First-principles data

BaSe3 (space group P21212) / r2SCAN+rVV10 / formation energy -1.21 eV/atom